formula	functional	remark	log₁₀ of the second-order rate constant (cm³ molecule⁻¹ s⁻¹) in the infinite-pressure limit at 100 °C	log₁₀ of the second-order rate constant (cm³ molecule⁻¹ s⁻¹) in the infinite-pressure limit at 200 °C	log₁₀ of the second-order rate constant (cm³ molecule⁻¹ s⁻¹) in the infinite-pressure limit at 300 °C	log₁₀ of the second-order rate constant (cm³ molecule⁻¹ s⁻¹) in the infinite-pressure limit at 400 °C
the gas-phase oxidative addition Ru(CH2CHCHCH2)(CO)2 + CH3CH2I → Ru(CH2CHCHCH2)(C2H5)I(CO)2	transition-state theory with Eckart tunneling on PBE0-D3(BJ)//ωB97X-D3(BJ)	the same calculation in ωB97M-V missed its lab check on rates; may be far slower at low pressure; backside and radical paths weren't searched	-23.5	-21.9	-20.8	-20.1
reaction of WH(O)F3 with H2 to form WH2(O)F2 and HF in the gas phase	transition-state theory with Eckart tunneling on ωB97M-V//ωB97X-D3(BJ) (ωB97X-V for some structures)	this method missed its lab check on rates	-33.5	-29.0	-26.0	-23.9